Task: estimate the r2SCAN+rVV10 result for the (1 0 0) facet of monoclinic Ni<sub>3</sub>Fe<sub>2</sub>Mn in C2/m (film 14.9 angstroms in thickness).
Answer: DOS within ~0.2 eV of E<sub>F</sub> 0.862 states/eV per atom, spin polarization near E<sub>F</sub> -64.35 % and highest spin moment of any atom 3.675 μB

Q: What does HSE06+D3(BJ) give for NbSiSe in P4/nmm?
A: The DOS within ~0.2 eV of E<sub>F</sub> is 0.316 states/eV per atom.

Q: What does MS-PBEl give for the (010) surface of Ti3Mo2Pt in Cmmm (6.6 Å film)?
A: The DOS within ~0.2 eV of E<sub>F</sub> is 1.118 states/eV per atom.

Task: estimate the r2SCAN+SOC result for the (1 1 0) facet of tetragonal Ag<sub>2</sub>BaSb<sub>2</sub> in P4/nmm (film 7.2 angstroms in thickness).
Answer: DOS within ~0.2 eV of E<sub>F</sub> 0.534 states/eV per atom

Task: estimate the SCAN+rVV10 result for the (1 1 0) facet of tetragonal AgRh<sub>2</sub>Si in P4/mmm (film 8.1 angstroms in thickness).
Answer: DOS within ~0.2 eV of E<sub>F</sub> 0.706 states/eV per atom

Task: estimate the vdW-DF-cx result for the (1 0 0) facet of monoclinic RuO<sub>2</sub> in C2/m (film 13.8 angstroms in thickness).
Answer: DOS within ~0.2 eV of E<sub>F</sub> 0.596 states/eV per atom

Q: What does DFT (LDA) give for the (10-10) facet of hexagonal Sn<sub>2</sub>Al<sub>3</sub>ZnCa<sub>3</sub> in P-62m (film 18.8 angstroms in thickness)?
A: The DOS within ~0.2 eV of E<sub>F</sub> is 0.428 states/eV per atom.

Q: What does DFT-PBEsol give for the (110) surface of Sc2PtSn in P4/mmm (9.3 Å film)?
A: The DOS within ~0.2 eV of E<sub>F</sub> is 0.440 states/eV per atom.

Task: estimate the r2SCAN+SOC result for the (1 0 0) facet of tetragonal Ag<sub>4</sub>Ti in I4/m (film 6.4 angstroms in thickness).
Answer: DOS within ~0.2 eV of E<sub>F</sub> 0.885 states/eV per atom

Q: What does DFT-r2SCAN give for the (001) surface of Y6CoCu5 in Immm (7.2 Å film) (remark: doubtful)?
A: The DOS within ~0.2 eV of E<sub>F</sub> is 0.818 states/eV per atom.

Q: What does SOGGA give for the (0 1 0) facet of monoclinic Y<sub>6</sub>C<sub>2</sub>NTe<sub>3</sub> in C2/m (film 11.3 angstroms in thickness)?
A: The DOS within ~0.2 eV of E<sub>F</sub> is 0.387 states/eV per atom.

Task: estimate the DFT-r2SCAN result for SmRh2B2C in I4/mmm.
Answer: DOS within ~0.2 eV of E<sub>F</sub> 0.551 states/eV per atom, spin polarization near E<sub>F</sub> 34.06 % and highest spin moment of any atom 5.265 μB

Task: estimate the DFT-HSE06 result for the (0 1 0) facet of monoclinic ZrY<sub>5</sub>N<sub>6</sub> in C2/m (film 5.1 angstroms in thickness).
Answer: DOS within ~0.2 eV of E<sub>F</sub> 0.188 states/eV per atom

Task: estimate the DFT-r2SCAN result for the (11-20) facet of rhombohedral Nb<sub>2</sub>TaC<sub>2</sub> in R-3m (film 6.3 angstroms in thickness).
Answer: DOS within ~0.2 eV of E<sub>F</sub> 0.674 states/eV per atom

Task: estimate the DFT-r2SCAN result for the (1 0 0) facet of tetragonal AuZr<sub>2</sub>Ge<sub>2</sub> in P4/mbm (film 13.6 angstroms in thickness).
Answer: DOS within ~0.2 eV of E<sub>F</sub> 0.535 states/eV per atom

Task: estimate the DFT-PBEsol result for a (010) thin film of SnNi<sub>2</sub>Sb (thickness t ≈ 10 Å (ordered-cell indices), Ge substitution at the outermost Sn sites).
Answer: DOS within ~0.2 eV of E<sub>F</sub> 0.513 states/eV per atom

Task: estimate the DFT-r2SCAN result for a (111) thin film of Pd<sub>3</sub>Eu (thickness ≈ 7 Å).
Answer: DOS within ~0.2 eV of E<sub>F</sub> 1.856 states/eV per atom, spin polarization near E<sub>F</sub> 73.58 % and highest spin moment of any atom 6.716 μB

Q: What does BEEF-vdW give for the (1 1 0) facet of cubic MoWNb<sub>2</sub> in Fm-3m (film 4.5 angstroms in thickness)?
A: The DOS within ~0.2 eV of E<sub>F</sub> is 1.518 states/eV per atom.

Task: estimate the WC result for the (1 0 0) facet of orthorhombic AlCuCa in Pnma (film 7.0 angstroms in thickness) (remark: doubtful).
Answer: DOS within ~0.2 eV of E<sub>F</sub> 0.447 states/eV per atom

Task: estimate the r2SCAN+D3(BJ) result for tetragonal AlZnCuPd in P4mm.
Answer: DOS within ~0.2 eV of E<sub>F</sub> 0.267 states/eV per atom and mean carrier speed at the Fermi energy 10.77 10⁵ m/s

Q: What does HISS give for the (0 0 1) facet of orthorhombic ZnAg<sub>2</sub>F<sub>5</sub> in Cmcm (film 10.6 angstroms in thickness)?
A: The DOS within ~0.2 eV of E<sub>F</sub> is 0.485 states/eV per atom.

Task: estimate the mBEEF result for the (1 1 0) facet of tetragonal LaMg<sub>8</sub> in I4/mmm (film 13.6 angstroms in thickness).
Answer: DOS within ~0.2 eV of E<sub>F</sub> 0.590 states/eV per atom

Q: What does DFT-HSE06 give for a (110) thin film of Zr<sub>4</sub>NS (~8 Å thick ({100} of the parent tetragonal lattice), outermost S replaced by Te)?
A: The DOS within ~0.2 eV of E<sub>F</sub> is 0.508 states/eV per atom.

Q: What does DFT-r2SCAN give for the (100) surface of Y5PtSe4 in I4/mmm (6.0 Å film) (remark: doubtful)?
A: The DOS within ~0.2 eV of E<sub>F</sub> is 0.653 states/eV per atom.